Computed values

Crystal & Case & Functional & Ru 3d5/2 binding energy (referenced to the Fermi level, calibrated to one measured line) [eV] & Ru 3d5/2 relative binding energy (substrate line set to zero) [eV] \\
\hline
Ru(0001)-(2×2) with 0.25 ML of O in hcp sites & surface Ru atom (bonded to 9 Ru, and to N of the adsorbate; 1.2 Å below the adsorbate-free surface's top heavy atom) beside intact adsorbed NH, surface coverage 0.99 nm⁻² & RPBE ΔSCF on r2SCAN+rVV10 geometries & 279.75 & -0.25 \\